Simulation summary

According to r²SCAN+rVV10, In2ZnTe4 (I-42m) has a computed Kane energy of the transition across the least direct gap of 5.11 eV and a computed height of the onset of absorption above the band gap of 0.13 eV.
According to r²SCAN, Ba2P2Se6 (P21/c) has a computed Kane energy of the transition across the least direct gap of 0.26 eV.